| Compound | Space group | Case | Functional | Total magnetic moment per atom [Bohr magnetons per atom] |
|---|---|---|---|---|
| SrPbRu$_{2}$O$_{6}$ | I$\bar{4}$2m | - | RPBE | 0.34 |
| iron arsenide (FeAs) | P6$_{3}$/mmc | - | GGA-PBEsol | 0.47 |
| BaSrRu2O6 | Imm2 | - | GGA-PBE | 0.38 |
| WVS2Te2 | P3m1 | +4.5% biaxial strain in the (0001) plane, other dimensions held | LDA | 0.10 |